Calculated properties

monoclinic sodium vanadium oxide (NaV3O8) (P2_1/m) | r²SCAN+rVV10 | modulus of rigidity (G) 38 GPa | Young's modulus 94 GPa
TiRh2 (Pnma) | r²SCAN | modulus of rigidity (G) 82 GPa | Young's modulus 219 GPa
triclinic sodium nickel oxide (Na2Ni3O5) (P-1) | r²SCAN+U | modulus of rigidity (G) 89 GPa | Young's modulus 220 GPa
tetragonal AgIn3Sb2Se2 (P-4m2) | r²SCAN+rVV10 | modulus of rigidity (G) 16 GPa | Young's modulus 44 GPa
B19 MoIr (Pmma) | r²SCAN | modulus of rigidity (G) 182 GPa | Young's modulus 462 GPa
B2 DyZn | r²SCAN | modulus of rigidity (G) 34 GPa | Young's modulus 87 GPa
monoclinic zinc aluminum sulfide (Zn2Al2S5) (P2_1) | r²SCAN | modulus of rigidity (G) 30 GPa | Young's modulus 74 GPa
MnPtZn2 (Pmmn) | r²SCAN | modulus of rigidity (G) 56 GPa | Young's modulus 147 GPa
orthorhombic bismuth iron telluride (Bi2FeTe4) (Pnma) | r²SCAN | modulus of rigidity (G) 13 GPa | Young's modulus 34 GPa
rhombohedral BiFe(BO3)2 (R-3) | r²SCAN+U | modulus of rigidity (G) 68 GPa | Young's modulus 178 GPa
hexagonal intermetallic WRu3 (P-6m2) | r²SCAN+rVV10 | modulus of rigidity (G) 150 GPa | Young's modulus 392 GPa
tetragonal intermetallic YPt2Zn4 (I4/mmm) | r²SCAN | modulus of rigidity (G) 38 GPa | Young's modulus 105 GPa